HSE gives tin on the aluminum site (Sn_Al) in Al1 Nb6 Pt1 [Pm-3] (1-in-4 replacement) a density of states N(E) averaged over approximately E_F ± 0.4 eV of 0.920 states/eV per atom.
PET-MAD-S 1.6 (machine-learned potential) gives Ag8 Cu1 [P-1] a G_H of 31.21 GPa, a Hill-averaged Young's modulus of 83.97 GPa, a Poisson's ratio from the Hill-averaged bulk and shear moduli of 0.345, a longitudinal sound velocity v_l (polycrystalline) of 3.601 km/s, a transverse wave speed c_T in a polycrystalline solid of 1.752 km/s and an elastic-constant Debye temperature T_D of 228.8 K.
r²SCAN predicts that a neutral gold monovacancy (V_Au) (next to 2 Au and 6 Sn) in Au1 Cu1 Sn2 [P-3m1] (calculated in a cell of 36 atoms) has a density of states N(E) averaged over approximately E_F ± 0.4 eV of 0.337 states/eV per atom.
GGA-PBEsol gives a neutral gold monovacancy (V_Au) (site 1 of 2) in ordered Zr₁.₅Ti₁.₅Au [Pmm2] (calculated in a cell of 32 atoms) a density of states N(E) averaged over approximately E_F ± 0.4 eV of 1.160 states/eV per atom.
HISS gives the (010) surface of HfNb3C2N2 [Cm] (7.7 Å film) (remark: doubtful: it includes the strain energy of another functional's geometry) a surface energy of 3.16 J m⁻².
PET-OMat-S (machine-learned potential) predicts that Ag2 Au1 Cu4 In2 [C2/m] has a volume per atom of 16.1 Å3/atom.
r2SCAN+D3(BJ)-ATM gives Ag1 Ba1 F5 [P-1] (remark: doubtful) an effective mass of electrons of 3.79 m_0.
r²SCAN predicts that the Se4 Zr3 (110) surface [C2/m] (10.4 Å slab) has a surface energy of 0.78 J m⁻².
r²SCAN predicts that a neutral nitrogen monovacancy (V_N) (site 2 of 3) in Ca2 La1 N4 Ta1 [Pmn2₁] (32-atom cell, chemical potentials of the pure elements) has an E_f of 3.94 eV.
PET-OMat-S (machine-learned potential) predicts that the Ni2 Sc2 Si1 (100) surface [Immm] (5.8 Å slab) has a surface energy of 1.65 J m⁻².
r2SCAN+D3(BJ)-ATM predicts that the Pd2 Pt8 Rh1 (001) surface [C2/m] (5.9 Å slab) has a surface energy of 2.21 J m⁻².
GAM predicts that Pt2PdSi4 [R-3m] (remark: doubtful: it includes the strain energy of another functional's geometry) has a formation energy per atom of -0.34 eV atom⁻¹.
TPSS predicts that ordered Si₀.₅Ge₀.₅C₂N₄ [P-43m] (remark: doubtful) has a directionally averaged hole effective mass (harmonic mean) of 1.074 m_0.
r²SCAN predicts that a sheet of ZrWMoS6 has an E_vac − E_CBM of 5.93 eV.
WC gives chlorine on the sulfur site (Cl_S) in Cd1 S1 Te2 Zn2 [Imm2] (1-in-5 replacement) (remark: doubtful: it includes the strain energy of another functional's geometry) an energy of substitution of 0.97 eV.
r²SCAN predicts that tungsten on the uranium site (W_U) in O4 U1 Y1 [I4₁/amd] (1-in-4 replacement) (remark: doubtful: it includes the strain energy of another functional's geometry) has an energy of substitution of 7.04 eV.